Calculated properties

amorphous SiO2 with 4.1 OH per 100 Å² of surface, reaction O-[C5H13O2Si]* + MoOCl4 → O-MoCl4(O[C5H13O2Si])* at a full inhibitor layer of trimethoxy(propyl)silane (bound by Si(nPr)(OMe)3 + H* → SiC5H13O2* + CH4O; 2.8 per nm²), less one molecule per cell,, 1.45 nm² cell, gas at 10 Pa by transition-state theory on optB88-vdW//r2SCAN+rVV10 (remark: not checked against measurements; an unconfirmed saddle; one patch of a glass that a learned potential made; the product can fall back, so it assumes a further step that takes 1 s; the slab has a lower form; with estimated vibrations) -> log10 of the net rate per site in s⁻¹ at 250 °C, ignoring competing reactions -13.9, log10 of the net rate per site in s⁻¹ at 400 °C, ignoring competing reactions -12.4, log10 of the net rate per site in s⁻¹ at 550 °C, ignoring competing reactions -12.7